r2SCAN with HSE06 band edges gives the fluorine self-interstitial in cubic YInF6 [Fm-3m, no. 225] a zero-phonon energy for electron capture at a centre of charge 0 of 5.56 eV, a dFC (electron capture, initial charge state 0) of 2.77 eV, an avg. phonon energy (e⁻ capture at q = 0) of 52 meV, a Huang–Rhys factor (lower bound) for electron capture in the 0 charge state of 53.4, a configuration-coordinate crossing-point barrier for electron capture by the 0 charge state of 0.70 eV and a peak photon energy emitted if electron capture by the 0 charge state is radiative of 2.79 eV.

r2SCAN+rVV10 with HSE06 band edges predicts that Rb vacancy in Rb2S2 [P-62m] (site 3g at 0.64 0 0.5) (remark: further charges may be stable) has a zero-phonon energy for electron capture at a centre of charge 0 of 1.26 eV, a dFC (electron capture, initial charge state 0) of 0.54 eV, an avg. phonon energy (e⁻ capture at q = 0) of 47 meV, a Huang–Rhys factor (lower bound) for electron capture in the 0 charge state of 11.5, a configuration-coordinate crossing-point barrier for electron capture by the 0 charge state of 0.23 eV and a peak photon energy emitted if electron capture by the 0 charge state is radiative of 0.71 eV.

r2SCAN with HSE06 band edges gives a gallium atom occupying a titanium lattice site in rhombohedral MgAl2TiO6 [R3, no. 146] (remark: further charges may be stable) a zero-phonon energy for electron capture at a centre of charge 0 of 3.74 eV, a dFC (electron capture, initial charge state 0) of 1.31 eV, an avg. phonon energy (e⁻ capture at q = 0) of 66 meV, a Huang–Rhys factor (lower bound) for electron capture in the 0 charge state of 20.0, a configuration-coordinate crossing-point barrier for electron capture by the 0 charge state of 1.12 eV and a peak photon energy emitted if electron capture by the 0 charge state is radiative of 2.42 eV.

r2SCAN+rVV10 with HSE06 band edges gives a vacancy on the chlorine sublattice in cubic Cs2NaErCl6 [Fm-3m, no. 225] a zero-phonon line for hole capture in charge state 0 of 4.93 eV, a relaxation energy E_rel (hole capture, initial charge 0) of 1.14 eV, a mean energy of the phonons coupled to hole capture by a centre of charge 0 of 19 meV, a S (Huang–Rhys, lower bound) for h⁺ capture at q = 0 of 59.6, a classical NMP hole-capture barrier (initial charge state 0) of 3.15 eV and an emission peak energy for radiative hole capture in charge state 0 of 3.79 eV.

r2SCAN with HSE06 band edges predicts that N on O's site in Ba3Te2O9 [P63/mmc] (site 6h at 0.86 0.71 0.25) has a zero-phonon line for hole capture in charge state -1 of 2.30 eV, a relaxation energy E_rel (hole capture, initial charge -1) of 1.07 eV, a mean energy of the phonons coupled to hole capture by a centre of charge -1 of 52 meV, a S (Huang–Rhys, lower bound) for h⁺ capture at q = -1 of 20.8, a classical NMP hole-capture barrier (initial charge state -1) of 0.35 eV and an emission peak energy for radiative hole capture in charge state -1 of 1.22 eV.

r2SCAN with HSE06 band edges predicts that the gallium self-interstitial in triclinic Bi25GaO39 [P1, no. 1] (remark: further charges may be stable) has a zero-phonon line for hole capture in charge state +1 of 1.91 eV, a relaxation energy E_rel (hole capture, initial charge +1) of 0.71 eV, a mean energy of the phonons coupled to hole capture by a centre of charge +1 of 45 meV, a classical NMP hole-capture barrier (initial charge state +1) of 0.51 eV, an emission peak energy for radiative hole capture in charge state +1 of 1.20 eV and a luminescence band width at 300 K for capture of a hole by the defect with charge +1 of 0.50 eV.

r2SCAN with HSE06 band edges gives interstitial Sn in SrSnS3 [Pnma] (remark: further charges may be stable) a zero-phonon energy for electron capture at a centre of charge +3 of 1.20 eV, a dFC (electron capture, initial charge state +3) of 0.42 eV, a peak photon energy emitted if electron capture by the +3 charge state is radiative of 0.79 eV and an emission FWHM at 300 K for electron capture in charge state +3 of 0.37 eV.

r2SCAN+rVV10 with HSE06 band edges predicts that the sulfur self-interstitial in 2H-SnS2 has a zero-phonon energy for electron capture at a centre of charge +1 of 1.37 eV, a dFC (electron capture, initial charge state +1) of 0.30 eV, an avg. phonon energy (e⁻ capture at q = +1) of 31 meV, a Huang–Rhys factor (lower bound) for electron capture in the +1 charge state of 9.5, a configuration-coordinate crossing-point barrier for electron capture by the +1 charge state of 0.97 eV and a peak photon energy emitted if electron capture by the +1 charge state is radiative of 1.07 eV.

r2SCAN with HSE06 band edges gives interstitial H in zinc-blende BeS [F-43m] a zero-phonon line for hole capture in charge state -1 of 2.08 eV, a relaxation energy E_rel (hole capture, initial charge -1) of 1.23 eV, a mean energy of the phonons coupled to hole capture by a centre of charge -1 of 36 meV, a S (Huang–Rhys, lower bound) for h⁺ capture at q = -1 of 34.1, a classical NMP hole-capture barrier (initial charge state -1) of 0.15 eV and an emission peak energy for radiative hole capture in charge state -1 of 0.85 eV.

r2SCAN+rVV10 with HSE06 band edges predicts that a terbium atom occupying a strontium lattice site in orthorhombic SrAl2Se4 [Cccm, no. 66] has a zero-phonon line for hole capture in charge state 0 of 3.18 eV, a relaxation energy E_rel (hole capture, initial charge 0) of 0.20 eV, an emission peak energy for radiative hole capture in charge state 0 of 2.97 eV and a luminescence band width at 300 K for capture of a hole by the defect with charge 0 of 0.24 eV.

r2SCAN+rVV10 with HSE06 band edges gives a bromine atom occupying a sulfur lattice site in orthorhombic Ba3ThSe5S2 [Imm2, no. 44] a zero-phonon energy for electron capture at a centre of charge 0 of 1.61 eV, a dFC (electron capture, initial charge state 0) of 0.58 eV, an avg. phonon energy (e⁻ capture at q = 0) of 20 meV, a Huang–Rhys factor (lower bound) for electron capture in the 0 charge state of 28.7, a configuration-coordinate crossing-point barrier for electron capture by the 0 charge state of 0.46 eV and a peak photon energy emitted if electron capture by the 0 charge state is radiative of 1.03 eV.

r2SCAN+rVV10 with HSE06 band edges gives a nitrogen atom occupying a tellurium lattice site in monoclinic Mg3Te2Se [Cc, no. 9] (4a site at (0.39, 0.25, 0.64)) (remark: further charges may be stable) a zero-phonon energy for electron capture at a centre of charge 0 of 2.39 eV, a dFC (electron capture, initial charge state 0) of 0.40 eV, an avg. phonon energy (e⁻ capture at q = 0) of 27 meV, a Huang–Rhys factor (lower bound) for electron capture in the 0 charge state of 15.2, a configuration-coordinate crossing-point barrier for electron capture by the 0 charge state of 2.44 eV and a peak photon energy emitted if electron capture by the 0 charge state is radiative of 1.99 eV.

r2SCAN+rVV10 with HSE06 band edges gives interstitial H in Au2O(SeO3)2 [Pba2] a zero-phonon line for hole capture in charge state 0 of 2.06 eV, a relaxation energy E_rel (hole capture, initial charge 0) of 0.42 eV, an emission peak energy for radiative hole capture in charge state 0 of 1.64 eV and a luminescence band width at 300 K for capture of a hole by the defect with charge 0 of 0.42 eV.

r2SCAN with HSE06 band edges gives germanium on the nitrogen site in orthorhombic Ge2ON2 [Cmc2_1, no. 36] a zero-phonon line for hole capture in charge state -1 of 2.39 eV, a relaxation energy E_rel (hole capture, initial charge -1) of 0.72 eV, a mean energy of the phonons coupled to hole capture by a centre of charge -1 of 47 meV, a S (Huang–Rhys, lower bound) for h⁺ capture at q = -1 of 15.4, a classical NMP hole-capture barrier (initial charge state -1) of 0.97 eV and an emission peak energy for radiative hole capture in charge state -1 of 1.67 eV.

r2SCAN with HSE06 band edges predicts that an iron atom occupying a bismuth lattice site in monoclinic LaBiO4 [C2/c, no. 15] (remark: further charges may be stable) has a zero-phonon line for hole capture in charge state 0 of 1.43 eV, a relaxation energy E_rel (hole capture, initial charge 0) of 0.81 eV, a mean energy of the phonons coupled to hole capture by a centre of charge 0 of 19 meV, a S (Huang–Rhys, lower bound) for h⁺ capture at q = 0 of 42.1, a classical NMP hole-capture barrier (initial charge state 0) of 0.12 eV and an emission peak energy for radiative hole capture in charge state 0 of 0.62 eV.

r2SCAN+rVV10 with HSE06 band edges gives Ni on W's site in WMoS4 [Cmm2] a zero-phonon energy for electron capture at a centre of charge 0 of 0.99 eV, a dFC (electron capture, initial charge state 0) of 0.06 eV, a peak photon energy emitted if electron capture by the 0 charge state is radiative of 0.93 eV and an emission FWHM at 300 K for electron capture in charge state 0 of 0.13 eV.

r2SCAN with HSE06 band edges predicts that S vacancy in La3BeAlS7 [P63] (site 6c at 0.11 0.59 0.28) (remark: further charges may be stable) has a zero-phonon line for hole capture in charge state +1 of 2.25 eV, a relaxation energy E_rel (hole capture, initial charge +1) of 0.62 eV, a mean energy of the phonons coupled to hole capture by a centre of charge +1 of 33 meV, a S (Huang–Rhys, lower bound) for h⁺ capture at q = +1 of 18.5, a classical NMP hole-capture barrier (initial charge state +1) of 1.08 eV and an emission peak energy for radiative hole capture in charge state +1 of 1.63 eV.

HSE06 predicts that the titanium interstitial in hexagonal BN has a zero-phonon energy for electron capture at a centre of charge +2 of 3.94 eV, a dFC (electron capture, initial charge state +2) of 0.30 eV, an avg. phonon energy (e⁻ capture at q = +2) of 133 meV, a Huang–Rhys factor (lower bound) for electron capture in the +2 charge state of 2.3, a configuration-coordinate crossing-point barrier for electron capture by the +2 charge state of 10.91 eV and a peak photon energy emitted if electron capture by the +2 charge state is radiative of 3.64 eV.

r2SCAN with HSE06 band edges gives the silicon self-interstitial in orthorhombic Ca2Si a zero-phonon line for hole capture in charge state 0 of 0.41 eV, a relaxation energy E_rel (hole capture, initial charge 0) of 0.12 eV, an emission peak energy for radiative hole capture in charge state 0 of 0.29 eV and a luminescence band width at 300 K for capture of a hole by the defect with charge 0 of 0.18 eV.

r2SCAN with HSE06 band edges gives an ytterbium atom occupying a silver lattice site in tetragonal AgZn2AlS4 [I-42m, no. 121] a zero-phonon energy for electron capture at a centre of charge +2 of 2.44 eV, a dFC (electron capture, initial charge state +2) of 0.12 eV, a peak photon energy emitted if electron capture by the +2 charge state is radiative of 2.32 eV and an emission FWHM at 300 K for electron capture in charge state +2 of 0.19 eV.

HSE06 predicts that the molybdenum interstitial in orthorhombic Si2(CN2)N2 [Aea2, no. 41] has a zero-phonon energy for electron capture at a centre of charge +1 of 3.62 eV, a dFC (electron capture, initial charge state +1) of 1.05 eV, an avg. phonon energy (e⁻ capture at q = +1) of 75 meV, a Huang–Rhys factor (lower bound) for electron capture in the +1 charge state of 14.0, a configuration-coordinate crossing-point barrier for electron capture by the +1 charge state of 1.58 eV and a peak photon energy emitted if electron capture by the +1 charge state is radiative of 2.57 eV.

r2SCAN+rVV10 with HSE06 band edges predicts that Se vacancy in Bi2Se2S [R3m] (site 3a at 0 0 0.39) (remark: further charges may be stable) has a zero-phonon line for hole capture in charge state 0 of 0.70 eV, a relaxation energy E_rel (hole capture, initial charge 0) of 0.35 eV, a mean energy of the phonons coupled to hole capture by a centre of charge 0 of 11 meV, a S (Huang–Rhys, lower bound) for h⁺ capture at q = 0 of 33.2, a classical NMP hole-capture barrier (initial charge state 0) of 0.09 eV and an emission peak energy for radiative hole capture in charge state 0 of 0.35 eV.

r2SCAN+rVV10 with HSE06 band edges predicts that an aluminum atom occupying a germanium lattice site in orthorhombic GeS2 [Fdd2, no. 43] (8a site at (0, 0, 0)) has a zero-phonon energy for electron capture at a centre of charge 0 of 2.44 eV, a dFC (electron capture, initial charge state 0) of 0.76 eV, an avg. phonon energy (e⁻ capture at q = 0) of 31 meV, a Huang–Rhys factor (lower bound) for electron capture in the 0 charge state of 24.8, a configuration-coordinate crossing-point barrier for electron capture by the 0 charge state of 0.92 eV and a peak photon energy emitted if electron capture by the 0 charge state is radiative of 1.67 eV.

r2SCAN+rVV10 with HSE06 band edges gives sulfur on the indium site in orthorhombic BiInS3 [Pnma, no. 62] a zero-phonon line for hole capture in charge state 0 of 1.35 eV, a relaxation energy E_rel (hole capture, initial charge 0) of 0.79 eV, a mean energy of the phonons coupled to hole capture by a centre of charge 0 of 14 meV, a S (Huang–Rhys, lower bound) for h⁺ capture at q = 0 of 54.7, a classical NMP hole-capture barrier (initial charge state 0) of 0.10 eV and an emission peak energy for radiative hole capture in charge state 0 of 0.56 eV.